First-principles data

| Formula | Space group | Theory | Bulk modulus [GPa] |
|---|---|---|---|
| CaPtO3 (calcium platinum oxide) | P6322 | r2SCAN | 108 |